DFT results

transition-state theory on PBEsol with r2SCAN+rVV10's prefactor run on Hf adatom at a close-packed W(110) step (remark: the same calculation in r2SCAN+rVV10 missed its lab check on barriers) finished: terrace diffusion hop rate per path at 25 °C = 1000 s⁻¹, terrace diffusion hop rate per path at 100 °C = 69000 s⁻¹, terrace diffusion hop rate per path at 250 °C = 8.6e+06 s⁻¹, terrace diffusion hop rate per path at 400 °C = 1.2e+08 s⁻¹